Calculated properties

[rev-vdW-DF2 on r2SCAN+rVV10 geometries] Ag single atom + V_S(top) + V_S(bottom), nearest pair, in free-standing 1T-HfS2 monolayer (remark: not checked against measurements): through-sheet diffusion barrier from where the atom lands = 1.52 eV
[optB88-vdW//r2SCAN+rVV10] amorphous HfO2 film surface with an areal OH density of 6.7/nm², full inhibitor layer of butanoic acid (bound by nPrCOOH + OH* → C4H7O2* + H2O), 5.0 molecules per nm² in a 1.19 nm² surface cell (remark: r2SCAN+rVV10 missed its lab check on layers' densities and losses; one patch of a glass that a learned potential made): mean reaction energy per molecule = -0.73 eV, ΔEr of re-attaching the weakest-held molecule = -0.34 eV